Calculated properties

MnP2SnS6 [C2]
functional: rev-vdW-DF2
remark: doubtful
conduction-band effective mass: 2.82 m_e